{"formula": "La4Pt2Pd2AsP3", "sg": "Imm2", "xc": "MACE-MPA-0 (machine-learned potential)", "energy of formation [eV per atom]": -1.3}
{"formula": "MgSe", "sg": "P42/mnm", "xc": "HSE06", "calculated widest gap near the Fermi level [eV]": 3.605, "calculated gap between filled and empty levels [eV]": 3.605, "experiment": "MgSe (zinc blende, F-43m): band gap = 4.05 eV (300 K)"}
{"formula": "ordered ZrS1.75Se0.25", "sg": "No. 8", "case": "ultrathin sheet, 2 layers", "xc": "GW (G0W0 from PBEsol)", "calculated band gap [eV]": 2.0}
{"formula": "Cr2PdTe6", "sg": "No. 162", "case": "ultrathin sheet, 1 layer", "xc": "HSE06", "net moment [μB per atom]": 0.6}
{"formula": "Ti3Nb2", "sg": "No. 139", "xc": "r²SCAN+D3(BJ)", "density of states within about 0.2 eV of the Fermi level [states/eV per atom]": 1.586}
{"formula": "Sn2PtS6", "sg": "No. 12", "xc": "rev-vdW-DF2", "mean electron mass [electron masses]": 0.44}
{"formula": "D03 Fe3Ge", "case": "(110)-oriented surface, 6.0 Å film", "xc": "HSE06", "net moment [μB per atom]": 2.2}
{"formula": "La2Rh2Zn", "sg": "C2/c", "xc": "PET-OMAD-S (machine-learned potential)", "shear modulus (Hill average) [GPa]": 16.21, "Young's modulus (Hill average) [GPa]": 45.80, "Poisson's ratio (Hill average)": 0.412, "longitudinal speed of sound in a polycrystal [km/s]": 3.562, "transverse speed of sound in a polycrystal [km/s]": 1.375, "elastic Debye temperature [K]": 167.6}